First-principles data

Calculations on CoSiV [P2<sub>1</sub>/m] with DFT-r2SCAN yield a nearest-neighbour Co–Si distance of 2.23 Å and a nearest-neighbour V–Si distance of 2.48 Å.

With r²SCAN+rVV10, we obtain for CaAgSeI [R-3m] a nearest-neighbour Ag–Se distance of 2.73 Å, a nearest-neighbour Ca–Se distance of 2.96 Å and a nearest-neighbour Ca–I distance of 3.11 Å.

With DFT-r2SCAN, we obtain for Fe<sub>5</sub>Mn [Cmmm] a nearest-neighbour Fe–Fe distance of 2.48 Å and a nearest-neighbour Mn–Fe distance of 2.52 Å.

With DFT-r2SCAN, we obtain for Ag<sub>3</sub>S<sub>2</sub>Tl [Pbcn] a nearest-neighbour Ag–S distance of 2.42 Å and a nearest-neighbour Tl–S distance of 3.10 Å.

With DFT-r2SCAN, we obtain for Sr4InP [C2/c] a nearest-neighbour Sr–P distance of 3.02 Å and a nearest-neighbour Sr–In distance of 3.46 Å.

With DFT-r2SCAN, we obtain for Ca<sub>2</sub>NNiPd [P4/mmm] a nearest-neighbour Ni–N distance of 1.76 Å, a nearest-neighbour Ca–N distance of 2.49 Å and a nearest-neighbour Ca–Pd distance of 3.05 Å.

With DFT-r2SCAN, we obtain for K3Dy2TmO6 [C2/m] a nearest-neighbour Tm–O distance of 2.27 Å, a nearest-neighbour Dy–O distance of 2.30 Å and a nearest-neighbour K–O distance of 2.77 Å.

With DFT-r2SCAN, we obtain for Li<sub>2</sub>NpO<sub>3</sub> [Cmmm] a nearest-neighbour Li–O distance of 1.89 Å and a nearest-neighbour Np–O distance of 2.24 Å.

Calculations on GdAg2O4 [C2/c] with DFT-r2SCAN yield a nearest-neighbour Ag–O distance of 2.00 Å and a nearest-neighbour Gd–O distance of 2.41 Å.

Calculations on CoY2RaO5 [Immm] with r²SCAN+U yield a nearest-neighbour Co–O distance of 1.89 Å, a nearest-neighbour Y–O distance of 2.25 Å and a nearest-neighbour Ra–O distance of 2.92 Å.

With DFT-r2SCAN, we obtain for AuLaZn [Pnma] a nearest-neighbour Au–Zn distance of 2.69 Å and a nearest-neighbour La–Au distance of 3.16 Å.

Calculations on GaPSe2S2 [P222] with r²SCAN+rVV10 yield a nearest-neighbour P–S distance of 2.07 Å, a nearest-neighbour P–Se distance of 2.22 Å, a nearest-neighbour Ga–S distance of 2.27 Å and a nearest-neighbour Ga–Se distance of 2.40 Å.

With r²SCAN+rVV10, we obtain for AgTaTe<sub>4</sub> [P-1] a nearest-neighbour Ag–Te distance of 2.76 Å and a nearest-neighbour Ta–Te distance of 2.85 Å.

Calculations on Cu<sub>8</sub>Mg<sub>3</sub>Y [R3m] with DFT-r2SCAN yield a nearest-neighbour Cu–Cu distance of 2.48 Å, a nearest-neighbour Mg–Cu distance of 2.83 Å and a nearest-neighbour Y–Cu distance of 2.93 Å.

Calculations on Cu3NiCl8 [C2/m] with r²SCAN+U+rVV10 yield a nearest-neighbour Cu–Cl distance of 2.28 Å and a nearest-neighbour Ni–Cl distance of 2.36 Å.

Calculations on C<sub>2</sub>SnV<sub>3</sub> [P6<sub>3</sub>/mmc] with DFT-r2SCAN yield a nearest-neighbour V–C distance of 2.01 Å and a nearest-neighbour V–Sn distance of 2.87 Å.